Calculated properties

Compound	Case	Theory	Remark	log₁₀ of the equilibrium monomer fraction on a formula-unit basis at 100 °C	log₁₀ of the equilibrium monomer fraction on a formula-unit basis at 200 °C	log₁₀ of the equilibrium monomer fraction on a formula-unit basis at 300 °C	log₁₀ of the equilibrium monomer fraction on a formula-unit basis at 400 °C
gaseous RuCl4	10 Pa in 100 Pa of N2	ωB97M-V//PBE0-D3(BJ)	not checked against measurements; a ground state's spin is unsure; spin-contaminated	0.0	0.0	0.0	0.0
gaseous Sc(N(CH3)2)3	10 Pa in 100 Pa of N2	ωB97M(2)//PBE0-D3(BJ)	not checked against measurements	-11.6	-7.7	-5.2	-3.4
gaseous MoI4	10 Pa in 100 Pa of N2	r2SCAN-D4//PBE0-D3(BJ)	not checked against measurements; a ground state's spin is unsure	0.0	0.0	0.0	0.0
gaseous Nb(CH3O)5	10 Pa in 100 Pa of N2	ωB97M-V//PBE0-D3(BJ)	not checked against measurements	-2.4	-0.3	0.0	0.0
gaseous ZrI4	10 Pa in 100 Pa of N2	r2SCAN-D4//PBE0-D3(BJ)	not checked against measurements	0.0	0.0	0.0	0.0
gaseous WOCl4	10 Pa in 100 Pa of N2	r2SCAN-D4//PBE0-D3(BJ)	not checked against measurements	0.0	0.0	0.0	0.0